Computed values

crystal  space group  method  remark  mixing enthalpy with respect to Pmc21 Cu2ZnSnS4 and Pmc21 Ag2ZnSnS4 [meV/atom]
CuAg3Zn2Sn2S8  P1, no. 1  r2SCAN-L  doubtful: it includes the strain energy of another functional's geometry  6.287
Cu3AgZn2Sn2S8  P1  r²SCAN  -  5.380